Crystal	Case	Theory	Shortest nonbonded C···H distance between adsorbate C and surface H [Å]
RuCp2 adsorbed on hydroxylated MgO(111), with 13.1 bridging OH per nm²	not dissociated, surface concentration 1.09E14 cm-2	r²SCAN+rVV10	2.46